{"compound": "Hg6CdTe7", "space_group": "#8", "system": "Se at the Te position (site 6 of 7), 1 out of 21", "method": "PBEsol", "calculated gap between filled and empty levels [eV]": 0.000}
{"compound": "Ga3MnLa3Ge2", "space_group": "#189", "system": "(10-10) facet, 6.2 Å thick layer", "method": "HSE06", "remark": "not the ground state", "calculated band gap [eV]": 0.00}
{"compound": "Li2B2Se3S", "space_group": "#5", "method": "RS-DDH", "calculated band gap [eV]": 3.16}
{"compound": "InY4Se3", "space_group": "#139", "system": "S at the Se position (site 2 of 2), 1 out of 15", "method": "r2SCAN+SOC", "remark": "doubtful: it includes the strain energy of another functional's geometry", "substitution energy [eV]": -0.31}
{"compound": "PbBaCl4", "space_group": "#123", "system": "(101) facet, 8.2 Å thick layer", "method": "rSCAN", "calculated smallest direct gap [eV]": 4.135}
{"compound": "V7Co", "space_group": "I4/mmm", "system": "(100) surface, 10.3 Å film", "method": "MACE-MPA-0 (machine-learned potential)", "surface energy [J/m²]": 2.47}
{"compound": "Al2Ge2O7", "space_group": "#15", "method": "TPSS", "remark": "doubtful: it includes the strain energy of another functional's geometry", "formation energy [eV per atom]": -2.26}
{"compound": "CaFAt", "space_group": "#129", "system": "nanosheet, 3 layers thick", "method": "LDA", "ionization energy [eV]": 6.12}
{"compound": "Ni3Rh2", "space_group": "#166", "method": "r2SCAN", "remark": "doubtful; without LO-TO splitting", "highest zone-center phonon [cm⁻¹]": 274}
{"compound": "Au3Na2KC6", "space_group": "#12", "method": "HSE06", "remark": "doubtful: it includes the strain energy of another functional's geometry", "energy of mixing from NaAuC2 and KAuC2 in the P4/mmm structure [meV/atom]": 15.21}
{"compound": "PtMo2Ti3", "space_group": "#123", "system": "neutral interstitial H atom, cell size N_atoms = 24", "method": "HSE06", "density of states within about 0.4 eV of the Fermi level [states/eV per atom]": 0.711}
{"compound": "ZnCaP", "space_group": "#12", "system": "(100) facet, 9.6 Å thick layer", "method": "PBEsol", "surface energy [J/m²]": 1.05}
{"compound": "Sn4Pt4Pd3Ni", "space_group": "#8", "method": "LDA", "remark": "doubtful: it includes the strain energy of another functional's geometry", "energy of mixing from PdPtSn and NiPtSn in the P21/m structure [meV/atom]": 23.61}
{"compound": "GaBaGeH", "space_group": "#156", "system": "neutral vacancy on the H sublattice, 36-atom host supercell, chemical potentials taken from the elemental phases", "method": "PBEsol", "formation energy [eV]": 0.57}
{"compound": "MgPb3S2Se2", "space_group": "R-3m", "system": "(10-10) surface, 4.7 Å film", "method": "LDA", "ionization energy [eV]": 5.06}
{"compound": "SnV3O8", "space_group": "#1", "system": "Ga at the vanadium position (site 3 of 3), 1 out of 9", "method": "HISS", "calculated widest gap near the Fermi level [eV]": 3.527, "calculated gap between filled and empty levels [eV]": 3.527, "net spin moment of the cell [μB]": 7, "largest spin moment on one atom [μB]": 0.854}
{"compound": "K2ScSbTe4", "space_group": "P2/m", "system": "neutral Sc-on-Sb antisite, 32-atom cell", "method": "HSE06", "calculated widest gap near the Fermi level [eV]": 1.984, "calculated gap between filled and empty levels [eV]": 1.984}
{"compound": "Mg3SrBa2O6", "space_group": "#5", "method": "PBEsol", "static dielectric constant": 12.8}
{"compound": "hexagonal C40 titanium disilicide", "system": "(11-20) facet, 8.6 Å thick layer", "method": "r2SCAN-L", "work function [eV]": 3.98, "experimental value": "TiSi2 (Fddd): work function = 3.95 eV"}
{"compound": "CsSbF4 (cesium tetrafluoroantimonate(III))", "space_group": "#5", "system": "O at the F position (1-fold site), 1 out of 16", "method": "r2SCAN+D3(BJ)", "net spin moment of the cell [μB]": 1, "largest spin moment on one atom [μB]": 0.185}
{"compound": "FeSc3Si3", "space_group": "#12", "system": "Ti at the Sc position (10-fold site), 1 out of 18", "method": "r2SCAN+SOC", "remark": "doubtful: it includes the strain energy of another functional's geometry", "substitution energy [eV]": 0.37}
{"compound": "K2TeBr6 (potassium hexabromotellurate)", "space_group": "#14", "system": "I at the Br position (site 2 of 3), 1 out of 24", "method": "HSE06", "lattice constant a [Å]": 7.645, "lattice constant b [Å]": 8.128, "lattice constant c [Å]": 13.09, "mean distance from the doped site to its nearest neighbour [Å]": 2.907, "change in volume per atom [%]": 1.180}
{"compound": "SnTeS4", "system": "Ta at the Sn position in a sheet, 1 out of 12", "method": "r2SCAN+rVV10", "remark": "doubtful: it includes the strain energy of another functional's geometry", "substitution energy [eV]": -1.96}
{"compound": "Zn2HgSSe2", "space_group": "#119", "system": "(100) facet, 8.0 Å thick layer", "method": "AM05", "electron affinity [eV]": 3.96}
{"compound": "HfLi2Na2O4", "space_group": "#12", "system": "(001) facet, 6.1 Å thick layer", "method": "HSE06", "electron affinity [eV]": 0.94}
{"compound": "Sc4P3Te", "space_group": "#194", "system": "neutral vacancy on the P sublattice (site 1 of 2), 48-atom host supercell, chemical potentials taken from the elemental phases", "method": "PBEsol", "formation energy [eV]": 3.35}
{"compound": "MnTaTe2", "space_group": "#14", "system": "nanosheet, 1 monolayer", "method": "r2SCAN+D3(BJ)", "remark": "doubtful", "density of states within about 0.2 eV of the Fermi level [states/eV per atom]": 0.321, "spin polarisation near the Fermi level [%]": -2.46, "largest spin moment on one atom [μB]": 3.394}
{"compound": "ZnCdMg6O8", "space_group": "#12", "method": "DSH", "calculated widest gap near the Fermi level [eV]": 5.986, "calculated gap between filled and empty levels [eV]": 5.986}
{"compound": "Ba2Pb2Hf3ZrO12", "space_group": "P-4m2", "method": "SCAN", "remark": "doubtful: it includes the strain energy of another functional's geometry", "formation energy [eV per atom]": -3.27}
{"compound": "Cu8Pd", "space_group": "#139", "system": "(100) facet, 3.8 Å thick layer", "method": "PBEsol", "calculated band gap [eV]": 0.00}
{"compound": "Mo2TiHfN4", "space_group": "#12", "system": "(010) facet, 7.2 Å thick layer", "method": "HSE06", "remark": "doubtful: it includes the strain energy of another functional's geometry", "surface energy [J/m²]": 2.43}
{"compound": "AuPd8Ca3", "space_group": "#8", "system": "neutral vacancy on the Ca sublattice (next to 3 Au, 1 Ca and 12 Pd), 36-atom host supercell, chemical potentials taken from the elemental phases", "method": "r2SCAN", "formation energy [eV]": 3.92}